Calculated properties

Task: estimate the HSE06 result for an O vacancy near the interface of amorphous La2O3 on amorphous SiO2 (4.6 Å into the amorphous SiO2 from interface 2, at a site bonded to 2 Si) (remark: one site in one model; the defect moves or rebonds away from this site; not converged with the cell's size; an unsure charge correction; this method missed its lab check).
Answer: (+2/0) charge transition level above the VBM of amorphous La2O3 3.50 eV, separation between the amorphous La2O3 conduction-band edge and the +2/0 trap level, E_C − E_t 1.23 eV, (+2/0) charge transition level above the VBM of amorphous SiO2 5.71 eV and separation between the amorphous SiO2 conduction-band edge and the +2/0 trap level, E_C − E_t 1.77 eV